First-principles data

HSE06 + SOC gives holes in monoclinic Ag3CsSe2 [C2/m, #12] a thermopower at 600 K for a doping level of 1e+18 cm⁻³ of 619 μV/K, a thermopower at 600 K for a doping level of 1e+19 cm⁻³ of 421 μV/K, a thermopower at 600 K for a doping level of 1e+20 cm⁻³ of 226 μV/K and a thermopower at 600 K for a doping level of 1e+21 cm⁻³ of 80 μV/K.
r2SCAN + SOC predicts that n-type carriers in monoclinic ordered Mg0.25Zn0.75WO4 [P2, #3] has a thermopower at 600 K for a doping level of 1e+18 cm⁻³ of -680 μV/K, a thermopower at 600 K for a doping level of 1e+19 cm⁻³ of -483 μV/K, a thermopower at 600 K for a doping level of 1e+20 cm⁻³ of -289 μV/K and a thermopower at 600 K for a doping level of 1e+21 cm⁻³ of -123 μV/K.
HSE06 + SOC gives n-type carriers in monoclinic Sr2Nb2O7 (strontium pyroniobate) [C2/m, #12] a thermopower at 600 K for a doping level of 1e+18 cm⁻³ of -766 μV/K, a thermopower at 600 K for a doping level of 1e+19 cm⁻³ of -568 μV/K, a thermopower at 600 K for a doping level of 1e+20 cm⁻³ of -369 μV/K and a thermopower at 600 K for a doping level of 1e+21 cm⁻³ of -164 μV/K.
r2SCAN + SOC gives n-type carriers in monoclinic Pd4Ti2HfAs4 [Pm, #6] (remark: The undoped crystal's own electrons and holes change the coefficient by 10 μV/K or more up to 10²¹ per cm³ at 300 K, up to 10²¹ at 600 K and up to 10²¹ at 900 K, and the second set's often at heavier doping and lower temperature too. Those values, of which some even have their sign reversed, hang on the overlap, and on giving electrons and holes the same relaxation time. r2SCAN can close a real gap. HSE06 gives these bands no gap) a thermopower at 600 K for a doping level of 1e+18 cm⁻³ of 12 μV/K, a thermopower at 600 K for a doping level of 1e+19 cm⁻³ of 11 μV/K, a thermopower at 600 K for a doping level of 1e+20 cm⁻³ of 4 μV/K and a thermopower at 600 K for a doping level of 1e+21 cm⁻³ of -36 μV/K.
HSE06 + SOC predicts that n-type carriers in tetragonal LuOI (lutetium oxide iodide) [P4/nmm, #129] has a thermopower at 600 K for a doping level of 1e+18 cm⁻³ of -720 μV/K, a thermopower at 600 K for a doping level of 1e+19 cm⁻³ of -521 μV/K, a thermopower at 600 K for a doping level of 1e+20 cm⁻³ of -322 μV/K and a thermopower at 600 K for a doping level of 1e+21 cm⁻³ of -123 μV/K.
r2SCAN + SOC predicts that electrons in LiCa3SbO6 [R-3c] has a thermopower at 600 K for a doping level of 1e+18 cm⁻³ of -484 μV/K, a thermopower at 600 K for a doping level of 1e+19 cm⁻³ of -289 μV/K and a thermopower at 600 K for a doping level of 1e+20 cm⁻³ of -118 μV/K.
r2SCAN + SOC predicts that holes in Zn2GaAsO6 [C2/c] has a thermopower at 600 K for a doping level of 1e+18 cm⁻³ of 846 μV/K, a thermopower at 600 K for a doping level of 1e+19 cm⁻³ of 648 μV/K, a thermopower at 600 K for a doping level of 1e+20 cm⁻³ of 450 μV/K and a thermopower at 600 K for a doping level of 1e+21 cm⁻³ of 253 μV/K.
r2SCAN + SOC predicts that holes in tetragonal Zn2LaPN4 [I-42m, #121] has a thermopower at 600 K for a doping level of 1e+18 cm⁻³ of 710 μV/K, a thermopower at 600 K for a doping level of 1e+19 cm⁻³ of 513 μV/K, a thermopower at 600 K for a doping level of 1e+20 cm⁻³ of 324 μV/K and a thermopower at 600 K for a doping level of 1e+21 cm⁻³ of 171 μV/K.
HSE06 + SOC predicts that n-type carriers in monazite-type yttrium(III) phosphate has a thermopower at 600 K for a doping level of 1e+18 cm⁻³ of -711 μV/K, a thermopower at 600 K for a doping level of 1e+19 cm⁻³ of -513 μV/K, a thermopower at 600 K for a doping level of 1e+20 cm⁻³ of -319 μV/K and a thermopower at 600 K for a doping level of 1e+21 cm⁻³ of -152 μV/K.
r2SCAN + SOC gives n-type carriers in tetragonal NH4GaF4 (ammonium tetrafluorogallate) [I4/mcm, #140] a thermopower at 600 K for a doping level of 1e+18 cm⁻³ of -500 μV/K, a thermopower at 600 K for a doping level of 1e+19 cm⁻³ of -304 μV/K and a thermopower at 600 K for a doping level of 1e+20 cm⁻³ of -128 μV/K.
r2SCAN + SOC predicts that n-type carriers in orthorhombic Ga2Ca5As6 [Pbam, #55] (remark: The undoped crystal's own electrons and holes change the coefficient by 10 μV/K or more up to 10¹⁹ per cm³ at 600 K and up to 10¹⁹ at 900 K, and the second set's often at heavier doping and lower temperature too. Those values hang on the gap, and on giving electrons and holes the same relaxation time. r2SCAN usually makes a gap too narrow. HSE06 gives these bands a gap of 0.69 eV) has a thermopower at 600 K for a doping level of 1e+18 cm⁻³ of -160 μV/K, a thermopower at 600 K for a doping level of 1e+19 cm⁻³ of -314 μV/K, a thermopower at 600 K for a doping level of 1e+20 cm⁻³ of -157 μV/K and a thermopower at 600 K for a doping level of 1e+21 cm⁻³ of -26 μV/K.
r2SCAN + SOC gives holes in monoclinic HfGe2O6 [C2/c, #15] a thermopower at 600 K for a doping level of 1e+18 cm⁻³ of 773 μV/K, a thermopower at 600 K for a doping level of 1e+19 cm⁻³ of 575 μV/K, a thermopower at 600 K for a doping level of 1e+20 cm⁻³ of 377 μV/K and a thermopower at 600 K for a doping level of 1e+21 cm⁻³ of 186 μV/K.
r2SCAN + SOC gives n-type carriers in orthorhombic MoO3 (molybdic anhydride) [Pna21, #33] a thermopower at 600 K for a doping level of 1e+18 cm⁻³ of -684 μV/K, a thermopower at 600 K for a doping level of 1e+19 cm⁻³ of -487 μV/K, a thermopower at 600 K for a doping level of 1e+20 cm⁻³ of -295 μV/K and a thermopower at 600 K for a doping level of 1e+21 cm⁻³ of -119 μV/K.
HSE06 + SOC gives electrons in Pb8Zn(BO3)6 [R-3] a thermopower at 600 K for a doping level of 1e+18 cm⁻³ of -720 μV/K, a thermopower at 600 K for a doping level of 1e+19 cm⁻³ of -522 μV/K, a thermopower at 600 K for a doping level of 1e+20 cm⁻³ of -323 μV/K and a thermopower at 600 K for a doping level of 1e+21 cm⁻³ of -118 μV/K.
HSE06 + SOC gives holes in C6H6CdN4O4 [P-1] (remark: The holes are so heavy that they may hop rather than move in bands, which the calculation assumes) a thermopower at 600 K for a doping level of 1e+18 cm⁻³ of 728 μV/K, a thermopower at 600 K for a doping level of 1e+19 cm⁻³ of 530 μV/K, a thermopower at 600 K for a doping level of 1e+20 cm⁻³ of 331 μV/K and a thermopower at 600 K for a doping level of 1e+21 cm⁻³ of 125 μV/K.
r2SCAN + SOC gives electrons in BaGa2O4 [P6322] a thermopower at 600 K for a doping level of 1e+18 cm⁻³ of -462 μV/K, a thermopower at 600 K for a doping level of 1e+19 cm⁻³ of -267 μV/K and a thermopower at 600 K for a doping level of 1e+20 cm⁻³ of -102 μV/K.
r2SCAN + SOC predicts that holes in orthorhombic Hf3O3N2 [Cmc21, #36] has a thermopower at 600 K for a doping level of 1e+18 cm⁻³ of 775 μV/K, a thermopower at 600 K for a doping level of 1e+19 cm⁻³ of 577 μV/K, a thermopower at 600 K for a doping level of 1e+20 cm⁻³ of 379 μV/K and a thermopower at 600 K for a doping level of 1e+21 cm⁻³ of 183 μV/K.
HSE06 + SOC predicts that electrons in Cu2HgSnTe3S [Cm] has a thermopower at 600 K for a doping level of 1e+18 cm⁻³ of -230 μV/K, a thermopower at 600 K for a doping level of 1e+19 cm⁻³ of -200 μV/K and a thermopower at 600 K for a doping level of 1e+20 cm⁻³ of -78 μV/K.
r2SCAN + SOC gives holes in orthorhombic KClO4 (perchlorate of potash) [Pnma, #62] (remark: The holes are so heavy that they may hop rather than move in bands, which the calculation assumes) a thermopower at 600 K for a doping level of 1e+18 cm⁻³ of 883 μV/K, a thermopower at 600 K for a doping level of 1e+19 cm⁻³ of 685 μV/K, a thermopower at 600 K for a doping level of 1e+20 cm⁻³ of 486 μV/K and a thermopower at 600 K for a doping level of 1e+21 cm⁻³ of 290 μV/K.
r2SCAN + SOC predicts that n-type carriers in rock-salt caesium fluoride has a thermopower at 600 K for a doping level of 1e+18 cm⁻³ of -599 μV/K, a thermopower at 600 K for a doping level of 1e+19 cm⁻³ of -404 μV/K, a thermopower at 600 K for a doping level of 1e+20 cm⁻³ of -227 μV/K and a thermopower at 600 K for a doping level of 1e+21 cm⁻³ of -85 μV/K.
HSE06 + SOC gives holes in K2PbBe2F8 [R-3m] a thermopower at 600 K for a doping level of 1e+18 cm⁻³ of 816 μV/K, a thermopower at 600 K for a doping level of 1e+19 cm⁻³ of 618 μV/K, a thermopower at 600 K for a doping level of 1e+20 cm⁻³ of 419 μV/K and a thermopower at 600 K for a doping level of 1e+21 cm⁻³ of 217 μV/K.
r2SCAN + SOC gives electrons in GaAl2P3 [Cc] a thermopower at 600 K for a doping level of 1e+18 cm⁻³ of -572 μV/K, a thermopower at 600 K for a doping level of 1e+19 cm⁻³ of -375 μV/K, a thermopower at 600 K for a doping level of 1e+20 cm⁻³ of -189 μV/K and a thermopower at 600 K for a doping level of 1e+21 cm⁻³ of -65 μV/K.
r2SCAN + SOC gives holes in tetragonal AlAgSiTe4 [I-4, #82] a thermopower at 600 K for a doping level of 1e+18 cm⁻³ of 603 μV/K, a thermopower at 600 K for a doping level of 1e+19 cm⁻³ of 409 μV/K, a thermopower at 600 K for a doping level of 1e+20 cm⁻³ of 240 μV/K and a thermopower at 600 K for a doping level of 1e+21 cm⁻³ of 114 μV/K.
HSE06 + SOC gives holes in cubic Ca6Ge2NF [Fm-3m, #225] a thermopower at 600 K for a doping level of 1e+18 cm⁻³ of 483 μV/K, a thermopower at 600 K for a doping level of 1e+19 cm⁻³ of 294 μV/K, a thermopower at 600 K for a doping level of 1e+20 cm⁻³ of 143 μV/K and a thermopower at 600 K for a doping level of 1e+21 cm⁻³ of 55 μV/K.